First-principles data

bare Ru(0001), reaction C6H13S* → C6H12 + SH* at a full inhibitor layer of hexanethiol (bound by HexSH → C6H13S* + ½ H2; 5.7 per nm²), 1.57 nm² cell | r2SCAN+rVV10 (remark: other bonds change too) | H-S distance of the bond formed in the reaction, in the product geometry: 1.38 Å
amorphous Al2O3 film surface with an areal OH density of 7.2/nm², reaction C8H17S* → C8H16 + SH* at a full inhibitor layer of 1-octanethiol (bound by OctSH + OH* → C8H17S* + H2O; 4.5 per nm²), simulation cell cross-section 1.11 nm² | r2SCAN+rVV10 (remark: one patch of a glass that a learned potential made; the slab has a lower form) | H-S distance of the bond formed in the reaction, in the product geometry: 1.36 Å
pristine Mo(110), reaction C2H5S* → C2H4 + SH* at a full inhibitor layer of ethanethiol (bound by EtSH → C2H5S* + ½ H2; 5.9 per nm²), simulation cell cross-section 1.54 nm² | r2SCAN+rVV10 | H-S distance of the bond formed in the reaction, in the product geometry: 1.39 Å